According to HSE06+D3(BJ), an ultrathin sheet of ordered Al0.75Ga0.25Te0.5Se0.25S0.25 has an ionisation energy of 6.1 eV. At the PBE+D3(BJ) level, arsenic at the tellurium position (As_Te) in skippenite (Bi2Se2Te) in R-3m, #166 (25% As doping) shows a unit-cell edge length a of 4.184 Å, a c of 28.60 Å, a mean dopant-site bond length (CN = 6) of 3.066 Å and a relative variation of the volume per atom of -2.922 %. According to DFT (PBE), a (11-20) film of InAlN2 (about 8 Å thick (on the ordered crystal's own axes)) has an ionisation energy of 5.2 eV. At the HSE06 hybrid DFT level, C40 Si2W shows a theoretical energy band gap of 0.5 eV. Experimentally, Si2W (hexagonal, P6222) has a band gap of 0.4 eV (film, resistivity vs temperature).